Simulation summary

crystal; case; functional; remark; out-of-plane IR intensity per cell [km/mol]
α-cristobalite SiO2(101) with 4.9 single silanols per nm²; band of the torsion of OH bonded to Si (one mode per cell) at the reacting site before the step O-HfCl3* + H2Se → O-HfCl2(SeH)* + HCl (earlier: HfCl4 binds at O-H and loses Cl as HCl), 1.6 nm² cell; rev-vdW-DF2; not checked against measurements; 3.0
bare Si(001)-2×1; band of the scissor of SiH2 bonded to Cl and Ge (one mode per cell) at the reacting site after the step SiH3Cl(g) → SiH2Cl* + H* (at the two atoms of one dimer (bare Si and bare Ge)), simulation cell of 2.4 nm²; r²SCAN+rVV10; "not checked against measurements; the product may have lower forms"; 25
NH₂/NH-terminated amorphous Si₃N₄ (4.3 NH₂/nm², 4.3 NH/nm²); "band of the rock of CH3 bonded to N (the 4th highest in wavenumber of 4 such; 5 modes per cell) at the reacting site after the step N-H* + Hf(NMe2)4 → N-Hf(NMe2)3* + HNMe2, simulation cell of 1.2 nm²"; r²SCAN+rVV10; "not checked against measurements; one small patch, and a learned potential made the glass; the product may have lower forms"; 8.1